{"formula": "MgZnO2", "sg": "P3m1", "case": "3 + 3 superlattice", "expt.": "Mg0.5Zn0.5O (alloy): band gap 4.5 eV (film)", "xc": "EV93", "theoretical electronic band gap [eV]": 1.87}
{"formula": "Cu4Ge2TeSSe4", "sg": "Cm", "case": "1 + 1 superlattice", "xc": "rSCAN", "theoretical electronic band gap [eV]": 0.26}